r²SCAN ΔSCF run on wurtzite AlN, O incorporated on the N sublattice adjacent to Y incorporated on the Al sublattice, charge +1, atom: Y with 4 N at 2.14 to 2.87 Å and 1 O at 2.19 Å, part of the defect (remark: such values missed their lab check, which had only other elements) finished: core-level Y 3d binding-energy shift (relative to Y on Al's site at charge 0) = 1.11 eV, initial-state part of the Y 3d shift (relative to Y on Al's site at charge 0) = 1.08 eV, final-state (screening) part of the Y 3d shift (relative to Y on Al's site at charge 0) = 0.03 eV
r²SCAN ΔSCF run on A-type La2O3, Y incorporated on the La sublattice adjacent to a native O interstitial, charge +2, on the O site with 4 La at 2.37 to 2.45 Å, atom: Y with 6 O at 2.20 to 2.33 Å, part of the defect (remark: such values missed their lab check, which had only other elements) finished: core-level Y 3d binding-energy shift (relative to Y on La's site at charge 0) = -0.07 eV, initial-state part of the Y 3d shift (relative to Y on La's site at charge 0) = -0.15 eV, final-state (screening) part of the Y 3d shift (relative to Y on La's site at charge 0) = 0.08 eV